Computed values

Crystal, Space group, Functional, Remark, ΔE_f [eV/atom]
Pd2AgSn4, R-3m, HSE06, doubtful: it includes the strain energy of another functional's geometry, -0.36